crystal & space group & functional & remark & formation energy referenced to the I$\bar{4}$2m phases of SnHg$_3$S$_4$ and SnCd$_3$S$_4$ [meV/atom] \\
\hline
SnCd2HgS4 & I-4 & PET-OMAD-S (machine-learned potential) & doubtful: the cell and its end members may not have kept one structure & 1.991 \\